Simulation summary

Bi3In4SbO8 (space group R-3m) by HSEsol (remark: doubtful: it includes the strain energy of another functional's geometry) → E_mix (ref. InBiO2 and InSbO2, both R-3m) -3.829 meV/atom
In2BiSbO4 (space group P2/m) by RPA@r2SCAN → E_mix (ref. InBiO2 and InSbO2, both R-3m) 5.822 meV/atom